Computed values

## Ca3PdGa3Si2 [P-62m]
r²SCAN results
d$_{NN}$(Ga–Si): 2.67 Å
d$_{NN}$(Pd–Ga): 2.74 Å
d$_{NN}$(Ca–Pd): 2.90 Å

## YPt2Ga2 [I4/mmm]
r²SCAN results
mean Bader charge on yttrium atoms: 1.88 e
mean Bader charge on platinum atoms: -1.51 e
mean Bader charge on gallium atoms: 0.57 e

## C$_{12}$H$_8$O$_4$ [P$\bar{1}$, No. 2]
r²SCAN+rVV10 results
VB1–VB2 splitting: 0.46 eV

## CaBiBS4 [C2/m]
r²SCAN+rVV10 results
remark: elastically unstable
elastic stiffness constant C$_{11}$: 57.8 GPa
elastic stiffness constant C$_{12}$: 8.7 GPa
elastic stiffness constant C$_{13}$: 15.3 GPa
elastic stiffness constant C$_{22}$: 139 GPa
elastic stiffness constant C$_{23}$: 2.9 GPa
elastic stiffness constant C$_{33}$: 38.2 GPa